* ordered Ta₀.₅Nb₀.₅N [P6̄m2]: PET-MAD-S 1.6 (machine-learned potential) volume 10.8 Å³ per atom